We ran DFT (PBEsol) on the (110) surface of Ru3CoNiAl5 [P4mm] (4.2 Å film) and found that its net magnetic moment is 0.16 μB per atom.
When neutral interstitial N (N$_{i}$) in Mg$_{2}$Ir$_{3}$Zn$_{3}$ [Amm2, No. 38] (24-atom supercell, elemental reference states) is calculated with DFT-LDA (remark: doubtful: it includes the strain energy of another functional's geometry), the formation energy is -0.28 eV.
We ran DFT (r2SCAN) on the (100) surface of Cu8As [I4/mmm] (7.7 Å film) and found that its density of states within about 0.2 eV of the Fermi level is 0.220 states/eV per atom.
We ran DFT (PBEsol) on Mn substituting for Cd (next to 2 S, 1 Se and 1 Te) in Cd6S4SeTe [P1] (1 in 12) and found that its substitution energy is 0.58 eV.
When MoCrC$_{2}$ [P-3m1, No. 164] is calculated with DFT (PBEsol), the density of states within about 0.4 eV of the Fermi level is 0.476 states/eV per atom.
We ran rMS-RPBEl on a neutral N-site vacancy (VN) in Ti$_{6}$NO [R-3, No. 148] (32 atoms/cell) and found that its density of states within about 0.4 eV of the Fermi level is 0.695 states/eV per atom.
When a (0001) thin film of NbAu$_{4}$ (thickness ≈ 12 Å, indexed as {111} in the underlying cubic cell, Ni substituted for the outermost Au) is calculated with DFT (r2SCAN), the theoretical band gap is 0.00 eV.
We ran DFT (PBEsol) on CoNi3Si8 [Fmmm] and found that its density of states within about 0.4 eV of the Fermi level is 0.190 states/eV per atom.
When La$_{2}$Fe$_{2}$Al$_{2}$C [C2/m, No. 12] is calculated with DFT (PBEsol), the density of states within about 0.4 eV of the Fermi level is 0.771 states/eV per atom.
When a (100) slab of In$_{5}$GaSb$_{6}$ [C2, No. 5] (6.8-Å-thick slab) is calculated with TM, the theoretical band gap is 0.35 eV.
When Sb-site Ge (Ge$_{Sb}$) (6-fold site) in CaV$_{3}$Sb$_{4}$ [Fmmm, No. 69] (1/16 substitution) is calculated with DFT-LDA, the density of states within about 0.4 eV of the Fermi level is 0.752 states/eV per atom.
We ran PET-OMAD-S (machine-learned potential) on CdHgZn$_{3}$Te$_{5}$ [Cm, No. 8] and found that its formation energy is -0.34 eV per atom.